Computed values

hexagonal NbFeIr$_6$ [P-6m2, no. 187] / GAM (remark: not the ground state) / V/N: 14.5 Å^3/atom
orthorhombic Ti$_2$CoN [Cmcm, no. 63] / SevenNet-l3i5 (machine-learned potential) / highest Γ-point phonon frequency of the simulation cell: 548.3 cm-1